| Formula | Space group | Functional | Result |
|---|---|---|---|
| cubic uranium copper antimonide U3Cu3Sb4 | I-43d | r²SCAN | minimum Cu–Sb interatomic distance 2.70 angstrom; minimum U–Cu interatomic distance 2.97 angstrom |
| Y2CuGe4O12 | P-1 | r²SCAN | minimum Ge–O interatomic distance 1.73 angstrom; minimum Cu–O interatomic distance 1.95 angstrom; minimum Y–O interatomic distance 2.25 angstrom |
| monoclinic Co2NiPt8 intermetallic | C2/m | r²SCAN | minimum Co–Pt interatomic distance 2.63 angstrom; Pt–Pt nearest-neighbor distance 2.67 angstrom; minimum Ni–Pt interatomic distance 2.68 angstrom |
| rhombohedral Ca3Pd7Al2 intermetallic | R-3m | r²SCAN | minimum Pd–Al interatomic distance 2.49 angstrom; Pd–Pd nearest-neighbor distance 2.74 angstrom; minimum Ca–Pd interatomic distance 3.19 angstrom; minimum Ca–Al interatomic distance 3.21 angstrom |
| trigonal ordered Mg0.5Cd0.5Te | P3m1 | r²SCAN+rVV10 | minimum Cd–Te interatomic distance 2.75 angstrom; minimum Mg–Te interatomic distance 2.80 angstrom |
| KCeCuTe3 | Cmcm | r²SCAN+rVV10 | minimum Cu–Te interatomic distance 2.61 angstrom; minimum Ce–Te interatomic distance 3.05 angstrom; minimum K–Te interatomic distance 3.49 angstrom |
| orthorhombic scandium hafnium iron germanide ScHf2Fe4Ge4 | Immm | r²SCAN | minimum Fe–Ge interatomic distance 2.40 angstrom; minimum Hf–Ge interatomic distance 2.79 angstrom; minimum Sc–Ge interatomic distance 2.83 angstrom |
| Y2NiSn3 | Cm | r²SCAN | minimum Ni–Sn interatomic distance 2.51 angstrom; minimum Y–Sn interatomic distance 3.06 angstrom |
| orthorhombic francium copper plutonium selenide FrCuPuSe3 | Cmcm | r²SCAN+rVV10 | minimum Cu–Se interatomic distance 2.41 angstrom; minimum Pu–Se interatomic distance 2.81 angstrom; minimum Fr–Se interatomic distance 3.65 angstrom |
| orthorhombic iron nickel germanide Fe6NiGe6 | Immm | r²SCAN | minimum Fe–Ge interatomic distance 2.44 angstrom; minimum Ni–Ge interatomic distance 2.67 angstrom |
| RbLiZnTe2 | I-4m2 | r²SCAN+rVV10 | minimum Li–Te interatomic distance 2.72 angstrom; minimum Zn–Te interatomic distance 2.72 angstrom; minimum Rb–Te interatomic distance 3.79 angstrom |
| monoclinic Ti2RhPt intermetallic | C2/m | r²SCAN | minimum Ti–Rh interatomic distance 2.72 angstrom; minimum Ti–Pt interatomic distance 2.73 angstrom |
| monoclinic potassium magnesium hafnium sulfide K2MgHfS4 | P2/m | r²SCAN | minimum Hf–S interatomic distance 2.55 angstrom; minimum Mg–S interatomic distance 2.62 angstrom; minimum K–S interatomic distance 3.08 angstrom |
| triclinic sodium iron palladium oxide Na3FePd2O6 | P-1 | r²SCAN+U | minimum Fe–O interatomic distance 2.01 angstrom; minimum Pd–O interatomic distance 2.03 angstrom; minimum Na–O interatomic distance 2.35 angstrom |
| K2AgRhCl6 | P-3m1 | r²SCAN+rVV10 | minimum Rh–Cl interatomic distance 2.36 angstrom; minimum Ag–Cl interatomic distance 2.71 angstrom; minimum K–Cl interatomic distance 3.24 angstrom |
| orthorhombic C8H5NO4 | Pna21 | r²SCAN+rVV10 | minimum C–H interatomic distance 1.08 angstrom; minimum C–O interatomic distance 1.21 angstrom; minimum O–N interatomic distance 1.23 angstrom; C–C nearest-neighbor distance 1.38 angstrom |
| tetragonal Sc2NiGa8 intermetallic | P4/mmm | r²SCAN | minimum Ni–Ga interatomic distance 2.44 angstrom; Ga–Ga nearest-neighbor distance 2.62 angstrom; minimum Sc–Ga interatomic distance 2.86 angstrom |
| monoclinic ZrSe2I2 | C2/m | r²SCAN+rVV10 | Se–Se nearest-neighbor distance 2.33 angstrom; minimum Zr–Se interatomic distance 2.74 angstrom; minimum Zr–I interatomic distance 2.95 angstrom |
| cubic vanadium chromium manganese germanide VCrMnGe | F-43m | r²SCAN | minimum Cr–Ge interatomic distance 2.52 angstrom; minimum V–Cr interatomic distance 2.52 angstrom; minimum V–Mn interatomic distance 2.52 angstrom |
| hexagonal titanium gold aluminum nitride Ti4AuAlN2 | P-6m2 | r²SCAN | minimum Ti–N interatomic distance 2.07 angstrom; minimum Ti–Al interatomic distance 2.82 angstrom; minimum Ti–Au interatomic distance 2.84 angstrom |
| monoclinic Y6CSe3S2 | C2/m | r²SCAN | minimum Y–C interatomic distance 2.52 angstrom; minimum Y–S interatomic distance 2.75 angstrom; minimum Y–Se interatomic distance 2.87 angstrom |
| tetragonal Ca2Au4Ga3Bi intermetallic | P-4m2 | r²SCAN | minimum Au–Ga interatomic distance 2.46 angstrom; minimum Au–Bi interatomic distance 2.86 angstrom; minimum Ca–Ga interatomic distance 3.37 angstrom |
| monoclinic rubidium lanthanum bismuth telluride Rb3La2BiTe6 | C2/m | r²SCAN+rVV10 | minimum Bi–Te interatomic distance 3.17 angstrom; minimum La–Te interatomic distance 3.24 angstrom; minimum Rb–Te interatomic distance 3.63 angstrom |
| orthorhombic Ti6NiRh5 intermetallic | Immm | r²SCAN | minimum Ti–Rh interatomic distance 2.62 angstrom; minimum Ti–Ni interatomic distance 2.65 angstrom |